According to HSE06-D3(BJ)//r2SCAN+rVV10, the reaction C8H11O2Si* + H* → C6H6 + C2H6O2Si* at a full inhibitor layer of trimethoxy(phenyl)silane (bound by SiPh(OMe)3 + H* → SiC8H11O2* + CH4O; 2.5 per nm²) on amorphous HfO2 with 6.7 OH per nm² (1.19 nm² cell) (remark: r2SCAN+rVV10 missed its lab check on layers' densities and losses; one patch of a glass that a learned potential made; other bonds change too) has an activation barrier of 1.93 eV, a reaction energy (to the adsorbed products) of -0.35 eV, a reaction energy (to the separated products) of -0.02 eV and a desorption energy of the gaseous product of 0.33 eV.
According to rev-vdW-DF2//r2SCAN+rVV10, (1-ethyl-1,4-cyclohexadiene)(ethylbenzene)ruthenium adsorbed on a full inhibitor layer of acetic acid (bound by AcOH → C2H3O2* + ½ H2; 6.7 per nm²) on Cu(111) (clean surface) (1.48 nm² supercell) (remark: not checked against measurements) has a molecular adsorption energy (negative if bound) of -0.50 eV.